Computed values

Crystal & System & Method & Remark & Result \\
\hline
P substituting for Ti at the coincidence interface of C54 TiSi2(001) with two sheets of graphene & substituting for Ti 1.4 Å from the interface plane, one solute atom per 0.59 nm², matched at 1:4 surface cells, rotated by 0.1°, graphene strained by -2.8% and -3.4%, with a the shortest axis and c the longest & r2SCAN+rVV10 & not checked against measurements; an idealized interface, with no sites tried inside the graphene & energy change on moving the solute from a substitutional site in bulk TiSi$_{2}$ to the segregation site -2.59 eV \\
W substituting for Si at the coincidence interface of C54 TiSi2(001) with Si-terminated 3C-SiC(111) & substituting for Si 2.9 Å from the interface plane, one solute atom per 0.59 nm², matched at 3:7 surface cells, rotated by 10.7°, SiC strained by 1.6% and 1%, with a the shortest axis and c the longest & DFT (r2SCAN) & not checked against measurements; an idealized interface, with no sites tried inside the SiC & energy change on moving the solute from a substitutional site in bulk TiSi$_{2}$ to the segregation site -1.36 eV \\
Mo occupying an interfacial Si site in the coherent C54 TiSi$_{2}$(001)/O-terminated α-quartz SiO$_{2}$(0001) heterostructure & one solute atom in 0.59 nm², cells matched 1:1 at the surfaces, in-plane twist 0.1°, SiO$_{2}$ strains -2.9% and -3.4%, abc setting ordered shortest to longest & DFT-PBEsol & not checked against measurements; an idealized interface, with no sites tried inside the SiO2 & ΔE$_{seg}$ for the lowest-energy segregation site, bulk TiSi$_{2}$ substitutional reference (negative = attractive) -1.27 eV \\